r2SCAN, against HSE06's band edges run on BaSn3O4 (space group P-62c), interstitial H finished: donor ionisation energy (E_C − E_D) = 0.85 eV, trap depth of the deepest defect level, relative to the nearest band edge = 0.85 eV, defect acceptor level above the valence band edge = 1.72 eV, defect formation energy of interstitial hydrogen in the +1 charge state for E_F at the top of the valence band = 0.07 eV
r2SCAN, against HSE06's band edges run on Zn₃TeS₂ (space group No. 9), Br_{S} finished: donor ionisation energy (E_C − E_D) = 0.15 eV, defect acceptor level above the valence band edge = 2.43 eV, trap depth of the deepest defect level, relative to the nearest band edge = 0.15 eV